| crystal | system | method | remark | VTE at which both polarities are equally favorable in energy (first-order estimate) [V] |
|---|---|---|---|---|
| a shorted capacitor of polar (Pca21) Hf0.5Zr0.5O2 (001) between O-ended RuO2(100) electrodes | 8 cation planes thick, ordered alloy, rutile RuO2 strained to fit the film, abrupt single-domain model, polarization counted from cubic fluorite, with 1/2 O removed and 1/2 F added for each outermost cation at its top interface | r²SCAN+rVV10 | not checked against measurements; an electrode reconstructed | -0.46 |